Task: estimate the r2SCAN+rVV10 result for orthorhombic I (Cmce).
Answer: atomization energy per atom 1.45 eV per atom
When I (Cmce) is measured, the cohesive energy is 1.107 eV per atom (atomization enthalpy at 298 K).

Q: What does diffusion Monte Carlo give for KBH4 (P42/nmc) (on the r2SCAN structure)?
A: The atomization energy per atom is 3.21 eV per atom.

Task: estimate the r2SCAN+rVV10 result for RbOs$_{2}$O$_{6}$ (Fd-3m).
Answer: atomization energy per atom 5.26 eV per atom

Q: What does r2SCAN+rVV10 give for alpha′-NaV$_{2}$O$_{5}$?
A: The atomization energy per atom is 5.76 eV per atom.

Q: What does r2SCAN give for Na (Im-3m)?
A: The atomization energy per atom is 1.08 eV per atom.
Experiment gives it a cohesive energy of 107.5 kJ/mol (enthalpy of sublimation).

Q: What does r2SCAN give for Cs$_{2}$HfF$_{6}$ (P-3m1)?
A: The atomization energy per atom is 5.16 eV per atom.

Task: estimate the r2SCAN result for Cr$_{5}$Si$_{3}$ (I4/mcm).
Answer: atomization energy per atom 4.11 eV per atom

Task: estimate the r2SCAN result for LaTi2Al20 (Fd-3m).
Answer: atomization energy per atom 3.96 eV per atom

Q: What does r2SCAN give for NaV$_{2}$O$_{4}$ (C2/c)?
A: The atomization energy per atom is 5.63 eV per atom.

Q: What does r2SCAN give for thiospinel CuV$_{2}$S$_{4}$?
A: The atomization energy per atom is 4.56 eV per atom.

Task: estimate the diffusion Monte Carlo result for alpha-Li$_{2}$O (r2SCAN-optimized structure).
Answer: atomization energy per atom 4.00 eV per atom
Measurements on it find a cohesive energy of 275.99 kcal/mol (single crystal, 0 K).

Q: What does r2SCAN give for CsSbS$_{2}$ (P2$_{1}$/c)?
A: The atomization energy per atom is 3.15 eV per atom.

Task: estimate the r2SCAN result for K$_{3}$Ta$_{2}$AsSe$_{11}$ (Cc).
Answer: atomization energy per atom 3.74 eV per atom

Q: What does r2SCAN+rVV10 give for Bi2WO6 (Pca21)?
A: The atomization energy per atom is 5.30 eV per atom.

Q: What does r2SCAN+rVV10 give for antifluorite Rb$_{2}$O?
A: The atomization energy per atom is 2.63 eV per atom.
Experimentally, it has a cohesive energy of 2.58 eV per atom (heats of formation).

Q: What does r2SCAN+rVV10 give for SrIn$_{2}$As$_{2}$ (P6$_{3}$/mmc)?
A: The atomization energy per atom is 3.47 eV per atom.